{"compound": "β-silicon carbide", "system": "Ru_i defect", "method": "hybrid DFT (HSE06)", "remark": "this charge state isn't settled", "Ru–Si nearest-neighbour bond length for charge +2 [Å]": 2.15, "Ru–Si nearest-neighbour bond length for charge +1 [Å]": 2.15, "Ru–C nearest-neighbour bond length for charge -1 [Å]": 1.99}